Computed values

NbSi2 (P6_222, no. 180), Pt in solid solution, Δμi ≤ 0 and vacancy E_f ≥ 0 as the only bounds on the rich limits, no limits from other compounds by RPBE on r²SCAN geometries (remark: the same calculation in r2SCAN missed its lab check; this route is in doubt) → equilibrium Ea for Nb-vacancy-assisted diffusion from the ground-state site, Nb-rich 9.60 eV, equilibrium Ea for Nb-vacancy-assisted diffusion from the ground-state site, Si-rich 6.29 eV
amorphous phase of In-Ga-Zn-O with 3:2:1 cation stoichiometry, O atom (bonded to 4 In; 3.77 Å from the defect) at interstitial H (charge -1; as H on metal; nearest metals In at 1.8 Å, In at 2.2 Å, Ga at 3.0 Å, Zn at 3.6 Å and In at 3.7 Å) by LAK on r²SCAN geometries (remark: such values missed their lab check; a learned potential made the glass; usually not the lowest form at this charge; includes a lasting rearrangement of the glass) → ¹⁷O quadrupole coupling constant (C_Q) -1.89 MHz